Computed values

Task: estimate the WC result for the neutral selenium vacancy (VSe) (next to 3 Bi) in a sheet of BiAsSe3 (45 atoms/cell).
Answer: electron affinity 4.68 eV

Q: What does PET-OMat-S (machine-learned potential) give for a sheet of HfTaS3Se [Pm] (1 layer) (remark: doubtful: it includes the strain energy of another functional's geometry)?
A: The energy of formation is -1.24 eV per atom.

Q: What does MACE-MPA-0 (machine-learned potential) give for tin incorporated on the aluminum sublattice (SnAl) in InAlPAs [#24] (1 out of 8)?
A: The substitution energy is 1.31 eV.

Task: estimate the mBEEF result for the (100) surface of Ti2Ir [I4/mmm] (4.6 Å film).
Answer: work function 3.99 eV